First-principles data

compound	system	functional	remark	integrated IR absorption intensity per cell, polarised along the surface normal [km/mol]
Si(001)-2×1 with all other surface sites capped by H	band of the umbrella of SiH3 bonded to Si (mixed with the umbrella of SiH3 bonded to Ge; one mode per cell) at the reacting site after the step Si2H6(g) → SiH3* + SiH3* (at the two atoms of one dimer (bare Si and bare Ge)), cell area 2.4 nm²	rev-vdW-DF2	not checked against measurements; the product may have lower forms	170
α-cristobalite SiO₂(101) surface with 4.9 single silanol groups per nm²	band of the antisymmetric deformation of CH3 bonded to N (4 modes per cell) at the reacting site after the step O-H* + SiMe2(NMe2)2 → O-SiMe2(NMe2)* + HNMe2, cell area 1.6 nm²	rev-vdW-DF2	not checked against measurements; the product may have lower forms	9.1